Computed values

## Ga2Al3PAs4 [Imm2]
HSE06 results
average volume per atom: 22 Å3/atom

## SrNi2Sb2 [P4/nmm]
PET-OMat-S (machine-learned potential) results
average volume per atom: 21 Å3/atom

## Y2Pd6In [P-3m1]
MACE-MPA-0 (machine-learned potential) results
average volume per atom: 19 Å3/atom

## TaWS4 [Pmma]
LDA results
average volume per atom: 18 Å3/atom

## TaNbZn2 [P4mm]
r²SCAN results
average volume per atom: 17 Å3/atom

## NbMo3 [R-3m]
PET-MAD-S 1.6 (machine-learned potential) results
average volume per atom: 16 Å3/atom

## MgLaIr2Ge2 [P-3m1]
r²SCAN results
average volume per atom: 19 Å3/atom

## Sr2PoS [P4/mmm]
PET-MAD-S 1.6 (machine-learned potential) results
average volume per atom: 34 Å3/atom

## Li2BeGe [Imm2]
optB88-vdW results
average volume per atom: 13 Å3/atom

## Y6Bi3TeSe2 [C2/m]
PBEsol results
average volume per atom: 27 Å3/atom

## MnCo4Al5 [P4/mmm]
r²SCAN results
remark: doubtful
average volume per atom: 12 Å3/atom

## antiperovskite Ti3TlC
PBEsol results
average volume per atom: 15 Å3/atom